Computed values

Crystal  Space group  System  Method  Remark  Result
YSc4AlN6  P2/m  neutral N vacancy (site 4 of 4), 24-atom cell  HSE06  -  calculated widest gap near the Fermi level 0.582 eV; calculated gap between filled and empty levels 0.000 eV
LaBiO₃  P2₁/c, No. 14  -  HSE06  -  calculated band gap 2.85 eV
Zr₂Nb₂C₃  R3m, No. 160  neutral vacancy on the Nb sublattice (3-fold site), 28 atoms per supercell  r2SCAN  -  density of states within about 0.4 eV of the Fermi level 0.405 states/eV per atom
PtNi₂Ga  I4̄m2, No. 119  neutral antisite Ga on the Pt sublattice, 32 atoms per supercell  r2SCAN+rVV10  -  density of states within about 0.4 eV of the Fermi level 0.930 states/eV per atom
ZrCrGe  P6̄2m, No. 189  -  PET-OMat-S (machine-learned potential)  -  lowest optical phonon at the zone centre (negative if imaginary) 122.4 cm⁻¹
Sc₂Pt₂In(100) slab  P4/mbm, No. 127  11.3 Å thin film  PET-OMat-S (machine-learned potential)  -  surface energy 1.33 J/m²
CrFeCo₂(100) slab  I4̄m2, No. 119  6.9 Å thin film  MACE-MPA-0 (machine-learned potential)  -  surface energy 2.60 J/m²
CsRbHgTe  F-43m  neutral Rb-on-Cs antisite, 32-atom cell  SCAN+rVV10  -  calculated widest gap near the Fermi level 2.143 eV; calculated gap between filled and empty levels 2.143 eV
Pt₃AuZn₄  P4/mmm, No. 123  Pt-site Fe (site 2 of 2), 1/12 substitution  r2SCAN  -  substitution energy 1.63 eV
HfPt₈(100) slab  I4/mmm, No. 139  8.4 Å thin film  r2SCAN  doubtful  density of states within about 0.2 eV of the Fermi level 1.099 states/eV per atom
BaPdZn2  R3m  (11-20) surface, 8.8 Å film  HSE12s  -  density of states within about 0.2 eV of the Fermi level 0.530 states/eV per atom
BaPd₄B  Pnma, No. 62  neutral vacancy on the B sublattice, 24-atom simulation cell, with respect to the elemental phases  AM05  doubtful: it includes the strain energy of another functional's geometry  formation energy 1.75 eV
BiSbSe2Te  R3m  -  PET-OMat-S+D3(BJ) (machine-learned potential)  -  lowest optical phonon at the zone centre (negative if imaginary) 48.70 cm⁻¹
BaMnRhP2  F222  -  r2SCAN  -  calculated band gap 0.00 eV
Mn₂V₃O₈  C2/m, No. 12  Mn-site Bi, 1/4 substitution  PBEsol  -  substitution energy 1.53 eV
Sn2Si4CGe5  R3  -  HSE06  -  bulk modulus 81 GPa
InMnF3  Ama2  (100) surface, 8.1 Å film  optB88-vdW  not the ground state; doubtful: it includes the strain energy of another functional's geometry  surface energy 0.37 J/m²
Be4SiC3N8  C2  -  RPA@r2SCAN  -  energy of mixing from BeCN2 and BeSiN2 in the I-42d structure 74.22 meV/atom
ordered W₂.₅Mo₀.₅Al  P4̄m2, No. 115  -  EAM (force field)  -  volume 16.7 Å³ per atom
Ca₃PdGa₃Ge₂(101̄0) slab  P6̄2m, No. 189  6.0 Å thin film  r2SCAN  -  density of states within about 0.2 eV of the Fermi level 0.811 states/eV per atom
ordered Ga₀.₇₅Al₀.₂₅P₀.₅Sb₀.₁₂₅As₀.₃₇₅  Cm, No. 8  -  PBEsol  -  electron effective mass 0.09 electron masses
BaIn₂Te₄  I422, No. 97  neutral vacancy on the Te sublattice, 28-atom simulation cell, with respect to the elemental phases  PBEsol  -  formation energy 1.60 eV
LaRhSn₂(001) slab  Cmcm, No. 63  4.6 Å thin film  rev-vdW-DF2  -  work function 3.89 eV
MgAg2Cu  -  (100) film, about 10 Å thick ({110} on the underlying tetragonal axes), with Cd for the outermost Ag  PBEsol  -  work function 4.06 eV
SrCaAg  C2/m  (001) surface, 21.7 Å film  HSE06  -  calculated band gap 0.00 eV
Mg₂ZnO₃  I4/mmm, No. 139  O-site P (next to 2 Mg and 4 Zn), 1/15 substitution  SevenNet-0 (machine-learned potential)  -  substitution energy 5.17 eV
Pt4In  I4/m  (100) surface, 6.3 Å film  r2SCAN  -  work function 5.01 eV
Ta₃MnRu₂  P4/mmm, No. 123  -  r2SCAN  -  lattice constant a 3.057 Å; lattice constant c 9.763 Å; density 14.56 g/cm³; mean distance to the nearest neighbour 2.681 Å; mean distance from Ta to its 14 nearest neighbours 2.885 Å
MgHfBi(100) slab  P4/nmm, No. 129  8.7 Å thin film  r2SCAN  -  mean distance to the nearest neighbour 3.001 Å; distance between the film's outermost nuclei 7.065 Å; shortest distance between two atoms 2.950 Å
Zr₃S₃Se₂Te  P3m1, No. 156  Se-site P (site 2 of 2), with 25% phosphorus  r2SCAN+SOC  -  density of states within about 0.4 eV of the Fermi level 0.208 states/eV per atom
1T-Li₂NiO₂(0001) slab  -  9.9 Å thin film  HSE06  -  calculated band gap 3.14 eV
Sc₂HfZr₂Co₂  P1, No. 1  -  PET-OMat-S (machine-learned potential)  -  shear modulus (Hill average) 30.98 GPa; Young's modulus (Hill average) 83.11 GPa; highest zone-centre vibration of the computed cell 202.3 cm⁻¹; energy of mixing from Sc2Zr3Co2 and Sc2Hf3Co2 in the C2/m structure 1.581 meV/atom; Poisson's ratio (Hill average) 0.342; longitudinal speed of sound in a polycrystal 4.313 km/s